Simulation summary

## Mo7Ru (space group Im-3m), on the lattice of V7Ru
r2SCAN results
bulk elastic modulus: 507 GPa

## Ag$_5$Cu$_3$ (space group #107)
PET-MAD-S 1.6 (machine-learned potential) results
bulk elastic modulus: 101 GPa

## Co$_7$Pd$_2$ (space group #189)
PET-OMat-S (machine-learned potential) results
bulk elastic modulus: 167 GPa

## SrRu2O6 (space group P-31m)
PBEsol results
bulk elastic modulus: 101 GPa